Simulation summary

transition-state theory on rev-vdW-DF2 with r2SCAN+rVV10's prefactor gives a Zn adatom on bare AlN(10-10) (remark: the same calculation in r2SCAN+rVV10 missed its lab check on barriers) a per-path rate constant for hopping in the direction with the second-lowest barrier at 25 °C of 3300 s⁻¹, a per-path rate constant for hopping in the direction with the second-lowest barrier at 100 °C of 320000 s⁻¹, a per-path rate constant for hopping in the direction with the second-lowest barrier at 250 °C of 5.9e+07 s⁻¹ and a per-path rate constant for hopping in the direction with the second-lowest barrier at 400 °C of 1.1e+09 s⁻¹. rev-vdW-DF2 predicts that the reaction SiH2I2* → SiHI2* + H* on Si-terminated CoSi2(111) precovered with 1.3 iPr-amd per nm² (1.49 nm² cell, iPr-amd: N,N'-diisopropylacetamidinate) (remark: the barrier may be too low, as DFT didn't follow the whole path) has a stretched Si-H bond length in the TS geometry (bond breaking) of 1.69 Å, an abs(ν_imag) at the TS, rigid slab of 325 cm^-1, a q_ads(TS), net Bader charge of -0.46 e and an E_ZPE(TS) − E_ZPE(IS) of -0.13 eV. DFT-HSE06 predicts that a vacancy of In beside an adatom of H in free-standing monolayer InSe (remark: a lower bound, as the guest's own compounds aren't counted; not checked against measurements) has a ΔEf, neutral charge state, In-rich, H supplied by H2 gas of 2.08 eV and a ΔEf, neutral charge state, Se-rich, H supplied by H2 gas of 0.79 eV. ωB97X-D3(BJ) gives the gas-phase protolysis NiCp2 + CH3C(O)OH → Ni(CH3C(O)O)Cp + CpH a reaction entropy ΔSr (298 K, 1 bar) of 30.6 J/(mol K) and a zero-point energy difference (products minus reactants) of -3.3 kJ/mol.